Q: What does DFT (PBEsol) give for MgZn2O3 (#186) (remark: doubtful: it includes the strain energy of another functional's geometry)?
A: The heat of formation is -1.83 eV/atom.